Simulation summary

V_Ti[0] in SnRhMnTi (space group No. 216) (32-atom cell) was studied in PBEsol, where its average outward movement of the atoms coordinating the defect site equals 0.008 angstrom and its maximum atomic displacement in the host lattice equals 0.044 angstrom.
Within r2SCAN, the (112̄0) Sn₃In surface (space group No. 187) (4.9 Å film) (remark: doubtful: it includes the strain energy of another functional's geometry) is found to have an E_surf of 0.31 J m-2.
Within HSE06, MoV₂Si (space group No. 40) is found to have a density of states within about 0.2 eV of the Fermi energy of 0.334 states/eV per atom.
The (110) surface of Ba3O (space group Cmme) (12.0 Å film) was studied in PBEsol, where its E_surf equals 0.36 J m-2.
Li3NbO4 (space group Pmn21) was studied in PBEsol, where its calculated largest gap near E_F equals 5.249 eV and its calculated energy separation between the highest filled and lowest empty states equals 5.249 eV.
Within SCAN, Cᵢ[0] in Si₅C₃ (space group No. 156) (32-atom cell, Si-rich) (remark: doubtful: it includes the strain energy of another functional's geometry) is found to have a defect formation enthalpy ΔH_f of 1.91 eV.
Within SCAN0, Ca3NSb (space group P63/mmc) is found to have a calculated largest gap near E_F of 2.048 eV and a calculated energy separation between the highest filled and lowest empty states of 2.048 eV.
A neutral La vacancy in LaPd7 (space group Fm-3m) (32-atom cell, Pd-rich) was studied in optB88-vdW (remark: doubtful: it includes the strain energy of another functional's geometry), where its defect formation enthalpy ΔH_f equals 0.74 eV.
the (101̄0) PtCo₂Fe₃ surface (space group No. 164) (14.0 Å film) was studied in HSE06 (remark: doubtful: it includes the strain energy of another functional's geometry), where its E_surf equals 2.50 J m-2.
the (100) NaO₂Cl surface (space group No. 15) (5.8 Å film) was studied in HSE06, where its IP equals 6.23 eV.
Sn_Zr (site 1 of 2) in Zr₄Sr₃BaO₁₂ (space group No. 6) (1 in 8) was studied in r2SCAN, where its cell length a equals 5.835 angstrom, its unit-cell edge length b equals 8.245 angstrom, its length of lattice vector c equals 5.849 angstrom, its avg. dopant–NN distance (6 neighbors) equals 2.075 angstrom and its per-atom volume change ΔV/V_0 equals -0.546 %.
P_N (site 4 of 5) in RbCN₅O₂ (space group No. 1) (1 in 20) was studied in r2SCAN, where its calculated largest gap near E_F equals 2.525 eV and its calculated energy separation between the highest filled and lowest empty states equals 2.525 eV.
the (001) AuNi surface (space group No. 129) (13.9 Å film) was studied in HSE06, where its density of states within about 0.2 eV of the Fermi energy equals 0.224 states/eV per atom, its spin polarisation in the vicinity of the Fermi level equals -3.85 % and its maximum local spin moment equals 0.860 Bohr magnetons.
Within SCAN+rVV10, BaSrAu2Sn (space group C2) is found to have a density of states within about 0.4 eV of the Fermi energy of 0.352 states/eV per atom.
Within PBEsol+SOC, a (110) surface slab of RhFe₂Ti (about 8 Å thick) (remark: doubtful) is found to have a work function of 4.62 eV.
PdPtCo₂ (space group No. 129) was studied in PBEsol, where its C13 equals 182.2 GPa, its C33 equals 320.8 GPa, its C44 equals 138.3 GPa, its maximum local spin moment equals 1.955 Bohr magnetons, its Poisson's ratio ν_H in the Hill approximation equals 0.294 and its longitudinal acoustic velocity (polycrystalline average) equals 5.313 km/s.
Te_Br (next to 1 Fe) in FeCs₃Br₅ (space group No. 140) (1 in 20) was studied in HSE06, where its calculated largest gap near E_F equals 2.373 eV, its calculated energy separation between the highest filled and lowest empty states equals 2.373 eV, its total spin magnetic moment of the cell equals 17 Bohr magnetons and its maximum local spin moment equals 3.850 Bohr magnetons.
Within LDA, Sn₃Ni₂ (space group No. 167) is found to have a lowest zone-center optical phonon frequency (negative if imaginary) of 51.88 cm^-1.
Within LDA, the (112̄0) Ga₃InAsSb₃ surface (space group No. 160) (10.8 Å film) is found to have an IP of 4.72 eV.
Within PET-MAD-S 1.6 (machine-learned potential), Al₃Ag₄ (space group No. 8) is found to have a mean atomic volume of 16.6 Å^3/atom.
Within HSE06, the (112̄0) BiSnIn₂Au₂ surface (space group No. 160) (9.3 Å film) is found to have a work function of 4.21 eV.
Ti₄HfC₂N₃ (space group No. 107) was studied in optPBE-vdW, where its density of states within about 0.4 eV of the Fermi energy equals 0.333 states/eV per atom.
Within PBEsol, the (110) surface of Fe2Co (space group I4/mmm) (5.9 Å film) is found to have a magnetic moment per atom of 2.38 Bohr magnetons per atom.
Within PBEsol, Cr substituting for Mg (6-fold site) in Mg3Nb6O11 (space group P-3m1) (1 in 6) is found to have a maximum local spin moment of 2.251 Bohr magnetons.